compound  system  functional  remark  removal energy (at the easiest site found, with any ligands taken from the surface) [eV]
TiSi$_2$(C54)(001), rearranged from the bare surface, at 15.3 adsorbed F per nm²  removal of one surface atom as Ti(g), cell area 1.57 nm²  r2SCAN+rVV10  not checked against measurements; a rebuilt layer, which a real surface needn't reach; an upper bound  7.77
(0001) surface of α-quartz SiO$_2$ with 9.7 F per nm², then 0.7 HF per nm² adsorbed  removal of one surface atom as SiF4(g), cell area 1.44 nm²  HSE06//r2SCAN+rVV10  not checked against measurements; a rebuilt layer, which a real surface needn't reach; an upper bound  1.24
rearranged form of amorphous Ta2O5 with OH, after adsorbing 6.3 HCl per nm²  removal of one surface atom as TaCl5(g), 1.27 nm² cell  r2SCAN+rVV10  not checked against measurements; a rebuilt layer, which a real surface needn't reach; an upper bound; one patch of a glass that a learned potential made; the starting surface has a lower form  3.80
Si(100)-(2×1) surface with every surface dimer terminated by one Br per atom  removal of one surface atom as SiBr(g), cell area 1.18 nm²  rev-vdW-DF2//r2SCAN+rVV10  not checked against measurements; an upper bound  5.69
initially bare Si$_{0.5}$Ge$_{0.5}$(100)-p(2×2) with buckled dimers after adsorption of 13.1 H per nm²  removal of one surface atom as SiH3(g), cell area 1.23 nm²  r2SCAN+rVV10  not checked against measurements; a rebuilt layer, which a real surface needn't reach; an upper bound; one random arrangement of the alloy  2.81
clean Au(100) surface after uptake of 8.9 H atoms/nm²  removal of one surface atom as AuH(g), cell area 1.34 nm²  rev-vdW-DF2//r2SCAN+rVV10  not checked against measurements; an upper bound  2.45
clean Ru(10-10) surface after uptake of 4.4 I atoms/nm²  removal of one surface atom as RuI4(g), cell area 0.92 nm²  r2SCAN+rVV10  not checked against measurements; an upper bound; r2SCAN+rVV10's magnetism here may be an artefact  12.45
Br-exchanged Ge(111):H (one H per top Ge atom) with 7.2 H per nm² converted to Br  removal of one surface atom as GeBr2(g), cell area 1.25 nm²  r2SCAN+rVV10  not checked against measurements; an upper bound  3.94
initially bare (10-10)-oriented GaN after a surface uptake of 4.1 × 10¹⁴ HBr/cm²  removal of one surface atom as NH3(g), cell area 0.99 nm²  r2SCAN+rVV10  not checked against measurements; an upper bound  6.08
diamond(111), with one H on each top C atom, after adsorbing 18.3 O per nm²  removal of one surface atom as C(g), cell area 0.88 nm²  r2SCAN+rVV10  not checked against measurements; an upper bound  12.23
initially clean SrO-ended tetragonal SrTiO$_3$(001) slab in which 2.5 O nm⁻² have each been replaced by 2 F  removal of one surface atom as SrF2(g), cell area 1.21 nm²  r2SCAN+rVV10  not checked against measurements; an upper bound  4.15
O adsorbed on clean GaAs(110), coverage 26.6 nm⁻²  removal of one surface atom as GaO(g), cell area 1.35 nm²  rev-vdW-DF2//r2SCAN+rVV10  not checked against measurements; a rebuilt layer, which a real surface needn't reach; an upper bound  5.29
surface obtained by adsorbing 5.0 HBr per nm² on bare a-HfO$_2$  removal of one surface atom as H2O(g), cell area 1.20 nm²  RPBE//r2SCAN+rVV10  not checked against measurements; a rebuilt layer, which a real surface needn't reach; an upper bound; one patch of a glass that a learned potential made  0.77
initially bare CoSi2(111), ending in a Si-Co-Si trilayer, after adsorbing 12.8 Br per nm²  removal of one surface atom as CoBr3(g), 1.10 nm² cell  rev-vdW-DF2//r2SCAN+rVV10  not checked against measurements; a rebuilt layer, which a real surface needn't reach; an upper bound  4.82
clean Rh(100) surface after uptake of 13.9 Cl atoms/nm²  removal of one surface atom as RhCl3(g), cell area 1.15 nm²  r2SCAN+rVV10  not checked against measurements; a rebuilt layer, which a real surface needn't reach; an upper bound; its electronic state is in doubt; r2SCAN+rVV10's magnetism here may be an artefact  3.34
initially bare Cu2O(111), after adsorbing 4.8 HCl per nm²  removal of one surface atom as H2O(g), 1.24 nm² cell  HSE06//r2SCAN+rVV10  not checked against measurements; a rebuilt layer, which a real surface needn't reach; an upper bound  0.58